Computed values

Calculations on the surface step Al(C$_2$H$_5$)Cl* → AlCl* + C$_2$H$_5$* on Al-terminated ZrAl$_3$(110) with the D0₂₃ structure with rev-vdW-DF2 yield an Al-C bond length in the transition state (breaking bond) of 2.47 Å, an imaginary frequency of the transition state (magnitude, rigid slab) of 47 cm-1, a Bader charge on the adsorbate in the transition state (net) of -0.80 e and a zero-point energy contribution to the forward activation barrier of -0.02 eV.

Calculations on cleavage on the (110) plane of cubic beryllium selenide BeSe [F$\bar{4}$3m, #216] (cut between atomic planes 1.83 Å apart, with Be and Se outermost on both sides) with r2SCAN yield a rigid decohesion energy at an opening of 0.15 Å of 0.070 J m-2, a rigid decohesion energy at an opening of 0.3 Å of 0.239 J m-2, a rigid decohesion energy at an opening of 0.45 Å of 0.456 J m-2, a rigid decohesion energy at an opening of 0.54 Å of 0.595 J m-2, a rigid decohesion energy at an opening of 0.6 Å of 0.688 J m-2 and a rigid decohesion energy at an opening of 0.8 Å of 0.985 J m-2.

With harmonic transition-state theory on r²SCAN+rVV10//rev-vdW-DF2, we obtain for the ALD surface step H$_2$* + Br* → HBr* + H* on Mo(321) with 7.2 nm⁻² of preadsorbed Br (1.11 nm² cell) (remark: the same calculation in rev-vdW-DF2 missed its lab check on clean surfaces' barriers; the barrier may be too high, as the path starts above the reactants' lowest state; the layer rearranges into a higher form than its reference, and a lower one may exist; only an estimate, as no saddle converged) a base-10 logarithm of the per-site forward rate constant in s⁻¹ at 200 °C and unit coverages of -15.8, a base-10 logarithm of the per-site forward rate constant in s⁻¹ at 300 °C and unit coverages of -10.8, a base-10 logarithm of the per-site forward rate constant in s⁻¹ at 400 °C and unit coverages of -7.2 and a log10 of the reverse rate constant in s⁻¹ at 300 °C, per site at unit coverages of -3.6.

Calculations on a 3-atom Co cluster on bare rutile TiO2(110) (lowest flat-lying form) with r²SCAN+rVV10 (remark: an atom lies within the surface; the lowest form lies wholly beneath the top layer; depends on the slab's thickness) yield a r$_{min}$(Co-Co) within the cluster of 3.00 Å, a closest contact with a surface O atom of 1.97 Å, a Bader net charge on the supported cluster (positive = electron-deficient) of 2.91 e, a net Hirshfeld spin moment of the cluster of 2.0 Bohr magnetons and an E$_{adh}$, frozen free-cluster reference (positive = bound) of 7.86 eV.

With r2SCAN, we obtain for an O atom (bonded to 1 In, 1 Ga and 2 Zn; 3.83 Å from the defect) at an O vacancy holding one H (charge +1; as H on metal; the missing O was bonded to 2 In and 2 Zn; nearest metals Zn at 1.8 Å, In at 2.0 Å, In at 2.5 Å, Zn at 2.7 Å and In at 3.5 Å) in non-crystalline In–Ga–Zn oxide with [In]:[Ga]:[Zn] = 2:1:3 (remark: such values missed their lab check; a learned potential made the glass) a ¹⁷O NMR quadrupolar coupling parameter C_Q of -2.89 MHz and an electric field gradient asymmetry parameter of 0.52.

With r²SCAN+rVV10, we obtain for the reaction Pb (adatom) + Si (top layer) → Pb (top layer) + Si (adatom) (incorporation of an adatom) on clean Si(001)-(2×1) under +3.0% biaxial strain (2.51 nm² cell) an average Pb adatom–substrate bond length of 2.92 Å and an average Pb–host bond length for Pb in the top layer of 2.80 Å.

With TASK, we obtain for indium interstitial close to the amorphous Al$_2$O$_3$/amorphous InGaZn$_4$O$_7$ interface (4.6 Å into the amorphous Al2O3 from interface 1, bonded to 5 O at charge +3, bonded to 1 Al + 3 O at charge +1) (remark: one site in one model; shallow levels aren't counted; includes a wider rearrangement of the stack) an equilibrium charge state for E$_F$ = E$_{VBM}$ of a-InGaZn$_4$O$_7$ of 3 e and a stable charge state at the CBM of amorphous InGaZn$_4$O$_7$ of 1 e.

With rev-vdW-DF2//r²SCAN+rVV10, we obtain for the removal of one surface atom as GeI(g) on I-covered Ge(100) at 6.3 I atoms/nm², starting from the clean p(2×2) buckled-dimer surface (1.28 nm² cell) (remark: not checked against measurements; an upper bound) a ΔE$_{rem}$ (minimum over sites found, any ligands supplied by the surface) of 3.33 eV.

With HISS, we obtain for the ($\mathrm{Al_{Ga}}$ + $\mathrm{F_{i}}$) complex in monoclinic indium gallium zinc oxide InGaZnO$_4$ [P2/m, #10] (with its cations ordered, net spin 1 μB at charge 0 and 0 μB at charge -1) (remark: the carrier changes its orbital on the way; such barriers missed their lab check, and real ones can be far lower) a classical electron-capture energy barrier from the crossing of the configuration-coordinate curves, initial charge 0 of 0.18 eV, a Marcus-theory energy barrier to electron capture, initial charge 0 of 0.19 eV and a Marcus-theory energy barrier to hole capture, initial charge -1 of 0.00 eV.

Calculations on a Zn atom (bonded to 4 O; 2.94 Å from the defect) at an O vacancy with one H 2.9 Å away (charge -1; as H on metal; the missing O was bonded to 1 Ga and 3 Zn; the metals nearest to the vacant site are Zn at 1.7 Å, Ga at 1.7 Å, Zn at 1.7 Å, Zn at 2.6 Å and Zn at 2.9 Å) in amorphous In-Ga-Zn oxide (In:Ga:Zn = 1:3:6) with LAK on r²SCAN geometries (remark: such values missed their lab check; a learned potential made the glass; metals trap two of the electrons, and in HSE06 such forms are almost never as stable as charge +1) yield a ⁶⁷Zn quadrupolar coupling constant C_Q of 26.2 MHz.

Calculations on an O atom (neighbours Ga at 1.84 Å (which has 4 O), Ga at 1.86 Å (4 O), Ga at 1.87 Å (3 O); 2.72 Å from the defect) at interstitial H (charge -1; as H on metal; nearest metals Ga at 1.5 Å, Ga at 2.6 Å, Ga at 2.6 Å, Ga at 2.7 Å and Ga at 3.4 Å) in amorphous Ga$_2$O$_3$ with LAK ΔSCF on r²SCAN geometries (remark: not checked against measurements; a learned potential made the glass; usually not the lowest form at this charge; without the cell's charged background, about 0.2 eV higher per unit of positive charge) yield a XPS chemical shift ΔE$_b$ of the O 1s level relative to its mean in the defect-free film of 0.08 eV.

Calculations on B3-type AlN with cation-site occupancies of 4.17% Ga and 4.17% Lu (stress-free, one quasi-random Al44Ga2Lu2N48 cell) with r²SCAN+rVV10 (remark: the same calculation in HSE06 missed its lab check) yield a theoretical bandgap (counting any defect levels) of 3.78 eV.

With r²SCAN with semicore states, we obtain for an O atom (bonded to 3 In and 1 Ga at 2.07 to 2.20 Å) in In-Ga-O in the amorphous phase (In:Ga at. ratio 2:1) (defect-free, quenched sample 4) (remark: such values missed their lab check; a learned potential made the glass) a ¹⁷O NMR quadrupolar coupling parameter C_Q of -1.72 MHz.

With LAK with a full core hole on r²SCAN geometries, we obtain for an O atom (neighbours In at 2.10 Å (which has 5 O), In at 2.26 Å (6 O), In at 2.27 Å (6 O), In at 2.35 Å (6 O)) in amorphous In2O3 (defect-free, quenched sample 7, 1 eV broadening, energy scale calibrated to ZnO's measured peak) (remark: not checked against measurements; a learned potential made the glass) an absolute height of the 1st of 2 peaks in the oxygen K-edge absorption spectrum of 1.14 Mb and an O K-edge XAS intensity at the top of peak 2 of 2 (as a cross section) of 0.81 Mb.

Calculations on vacancy-mediated migration of Cu in trigonal Ni-Al compound Ni$_2$Al$_3$ [P$\bar{3}$m1, #164] (on Al's site, paired with a vacancy of Al) with r2SCAN (remark: in the lowest pair an atom of Ni has filled the Al vacancy and left its own site empty) yield a net atomic charge of Cu from Bader analysis, lowest-energy state of -0.55 e, a local magnetic moment on Cu in the most stable configuration of 0 Bohr magnetons, a relaxation volume in the lowest-energy state of -10.3 Å3, a shortest Cu–Ni interatomic distance in the most stable configuration of 2.46 Å and a shortest Cu–Al interatomic distance in the most stable configuration of 2.60 Å.

With LAK on r²SCAN geometries, we obtain for an In atom (neighbours O at 2.06, 2.10, 2.14, 2.19 and 2.45 Å; nearest metal In at 3.09 Å; 2.26 Å from the defect) at an O vacancy (charge +2; the missing O was bonded to 3 In; nearest metals In at 2.3 Å, In at 2.5 Å, In at 2.8 Å, In at 3.0 Å and In at 3.1 Å) in non-crystalline In–Ga–Zn oxide with [In]:[Ga]:[Zn] = 4:1:1 (remark: such values missed their lab check, which had only other elements; a learned potential made the glass) a C_Q(¹¹⁵In) of 164 MHz and an electric field gradient asymmetry parameter of 0.72.

With RPBE, we obtain for an ordered alloy with Ag on 1 of 16 Cu sites in Cu [Fm$\bar{3}$m, #225] (neutral Cu15Ag cell of symmetry Im-3m, in tension along [110], other stresses relaxed) a σ$_{true}$ (tension, ε = 10%) of 3.45 GPa.

Calculations on an ordered monolayer of the sulfonic acid C18H38O3S (R-SO3H → RSO3* + H*, R = octadecyl, H* on a surface anion) on bare hexagonal La2O3(0001) (2.99 molecules per nm², 2 per cell) with r²SCAN+rVV10 on rev-vdW-DF2 geometries (remark: this kind of calculation missed its lab check; such changes were mostly too negative; includes a rearrangement of the surface) yield a vacuum level shift ΔE$_{vac}$ on coating, excluding band bending of -0.82 eV.

With DD-r²SCAN, we obtain for a $\mathrm{Hg_{Ti}}$ center in tetragonal TiSrO$_3$ (net spin 1 μB at charge +1 and 0 μB at charge 0, in a metastable form at charge +1) (remark: one charge is never the lowest (negative U); depends on the cell's size; may include a distortion of the host itself; from an extrapolated curve; such barriers missed their lab check, and real ones can be far lower) an E$_b$,p (classical, CC diagram, q = 0 before capture) of 0.03 eV.

Calculations on an In atom (bonded to 5 O at 2.08 to 2.34 Å) in In-Ga-O in the amorphous phase (In:Ga at. ratio 1:5) (defect-free, quenched sample 6) with r²SCAN with semicore states (remark: such values missed their lab check, which had only other elements; a learned potential made the glass) yield a C_Q(¹¹⁵In) of -211 MHz.

Calculations on rutile TiO2 with 1 In for Ti and 1 F for O in 16 formula units (lowest arrangement found, stress-free, space group Cm, the ideal rutile cell's axes a ≤ b, single domain at 0 K and fixed strain) with r²SCAN+rVV10 with PBEsol's Born charges and ε∞ (remark: this method missed its lab check; functionals disagree on how polar it is; the cell is polar, so this may be a frozen ferroelectric's response; undoped rutile TiO2 comes out much too soft) yield an effective k value along c over ±1 MV/cm of 291, a polarization change ΔP from 0 to 1 MV/cm along the stiffer of the ±c directions of 25.01 μC cm⁻², an electrostatic energy density stored under a c-axis field of 1 MV/cm in the stiffer sense of 9.22 J/cm³, an induced polarization at 1 MV/cm in the softer direction along the c axis of 26.32 μC cm⁻² and a stored energy density at 1 MV/cm along c (softer field polarity) of 9.08 J/cm³.

With r²SCAN+rVV10, we obtain for a free-standing Hf$_{0.5}$Zr$_{0.5}$O$_2$ slab (parent phase: tetragonal P42/nmc, orientation: (001), cation layers: 8) (indexed on a 3.6 × 3.6 × 5.2 Å cell, Hf and Zr in alternate planes, with 2 H2O taken up on each face per 26 Å² cell) (remark: not checked against measurements; it may have no barrier to the lower form; sensitive to the arrangement of H; only metastable) a layer-resolved ECoN, cation layer 1 from the higher-E$_{vac}$ surface of 7.7, a layer-resolved ECoN, cation layer 2 from the higher-E$_{vac}$ surface of 6.6, a layer-resolved ECoN, cation layer 3 from the higher-E$_{vac}$ surface of 7.3, a layer-resolved ECoN, cation layer 4 from the higher-E$_{vac}$ surface of 7.0, a layer-resolved ECoN, cation layer 5 from the higher-E$_{vac}$ surface of 6.9 and a layer-resolved ECoN, cation layer 6 from the higher-E$_{vac}$ surface of 6.8.

With optB88-vdW//rev-vdW-DF2, we obtain for the formation of Ir(CH$_2$CHCH$_2$)$_2$* and CH$_2$CHCH$_2$* from Ir(CH$_2$CHCH$_2$)$_3$* on the (111) facet of Ir already carrying 1.9 CH$_2$CHCH$_2$* per nm² (1.61 nm² cell) (remark: the same calculation in rev-vdW-DF2 missed its lab check on clean surfaces' barriers; it binds differently on the clean surface; the clean surface's value is doubtful) a ΔE$_{TS}$ relative to the clean surface (gas-phase reference for both) of 0.56 eV.

With HSE06 on r²SCAN+rVV10 geometries, we obtain for polar Pca2₁ HfO$_2$ containing Sc on 6.25% of cation sites together with compensating O-site vacancies on 1.56% of O sites (clamped to the polar phase's (111) plane at 0% biaxial strain, in its own lowest orientation, one quasi-random Hf30Sc2O63 cell) (remark: not checked against measurements) a highest occupied energy level vs. that of the ferroelectric Pca2_1 film, aligned on the anions of 0.00 eV and a conduction band minimum relative to that of the polar Pca21 film (aligned at the anions) of 0.01 eV.